Simulation summary

- α-alumina in R-3c, interstitial Ag atom, charge +2, spin 1/2, about Ci symmetry, nucleus: Al with 6 O at 1.79 to 2.10 Å, 2.3 Å from the atom with the most spin, mean of 2 alike: r2SCAN on HSE06 geometries (remark: the isotropic part lacks core polarization) ²⁷Al isotropic hyperfine coupling constant -8.83 MHz, axial part b of the aluminum-27 hyperfine interaction (A∥ = A_iso + 2b) -0.33 MHz
- wurtzite aluminum nitride in P63mc, Y–B defect pair (Y_Al–B_Al), charge -1, spin 1/2, about Cs symmetry, nucleus: Al with 4 N at 1.88 to 1.92 Å and 1 B at 2.39 Å, 2.39 Å from the atom with the most spin, mean of 2 alike: hybrid DFT (HSE06) (remark: the isotropic part lacks core polarization) ²⁷Al isotropic hyperfine coupling constant -9.15 MHz, axial part b of the aluminum-27 hyperfine interaction (A∥ = A_iso + 2b) 7.66 MHz